## Cd2HgSe2S (P3m1)
PBEsol0 results
remark: doubtful: it includes the strain energy of another functional's geometry
energy of mixing ΔE_mix (reference states: Cd2HgS3 and Cd2HgSe3, both in space group P3m1): -0.252 meV per atom

## L12 CuNi3
GGA-PBE results
calculated VBM–CBM gap: 0.00 eV

## NbAs (I41md), (100) surface, 3.4 Å film
GGA-PBEsol results
mean distance to the closest neighbouring atom: 2.503 Å
minimum atomic pair distance r_min: 2.464 Å

## WC-type NbN (P-6m2), (11-20) surface, 8.9 Å film
GGA-PBE results
γ_surf: 2.87 J/m²

## Ga2SeS (R3m), 2D sheet, 1 layer thick
PBE+D3(BJ) results
remark: doubtful
electron affinity χ: 3.97 eV

## Ni2MnGa intermetallic (I4/mmm), (100) face, 3.7 Å thick
r²SCAN results
net magnetic moment μ: 1.19 μB per atom

## MgZnSSe (P3m1), neutral interstitial Mg, simulation box of 36 atoms
HSE06 results
calculated largest eigenvalue gap in the neighborhood of the Fermi level: 1.523 eV
calculated gap between the highest occupied and lowest unoccupied levels: 0.724 eV

## WSSe (Imm2), 2D sheet, 1 layer thick
PET-OMAD-S+D3(BJ) (machine-learned potential) results
cleavage energy: 0.90 J/m²

## In2AlBO6 (R32)
GGA-PBEsol results
remark: doubtful: it includes the strain energy of another functional's geometry
heat of formation: -2.05 eV/atom

## W4Se5Te3 (P3m1), Sb atom occupying a W lattice site (site 2 of 4), 1 of 12 replaced
PBE+D3(BJ) results
a: 3.400 Å
c: 26.27 Å
average nearest-neighbor distance at the 6-coordinate dopant site: 2.837 Å
lattice volume change on a per-atom basis: 2.223 %

## SrHf5 intermetallic (P2/m), (110) face, 5.6 Å thick
GGA-PBEsol results
calculated VBM–CBM gap: 0.00 eV

## pyrite palladium diselenide(110), 9.0 Å thick
r²SCAN results
remark: doubtful: it includes the strain energy of another functional's geometry
γ_surf: 0.55 J/m²

## CuPt-ordered Ga2PAs(11-20), 3.9 Å thick
GGA-PBEsol results
electron affinity χ: 3.76 eV

## WMo2 intermetallic (P-3m1), Zr atom occupying a W lattice site, with 25% zirconium
r²SCAN results
electronic DOS in a window of about ±0.4 eV centered on the Fermi energy: 0.492 states/eV per atom

## zinc germanium nitride(11-20) (R3m), 9.7 Å thick
LDA+U results
calculated VBM–CBM gap: 0.42 eV
experiment: bulk ZnGeN2 (Pna21): band gap 3.4 eV (photoluminescence)

## mercury zinc selenide HgZnSe2 (P3m1)
r²SCAN results
average volume per atom: 26.0 Å3/atom